DFT results

At the GGA-PBEsol level, RuMoTi [P4/nmm] shows a resistivity times mean free path, ρλ (in the basal plane) of 8.896 10⁻¹⁶ Ω m², a resistivity times mean free path, ρλ (along c) of 19.27 10⁻¹⁶ Ω m², a Poisson's ratio (Hill average) of 0.305, a longitudinal speed of sound in a polycrystal of 6.282 km/s, a transverse speed of sound in a polycrystal of 3.329 km/s and an elastic Debye temperature of 453.2 K.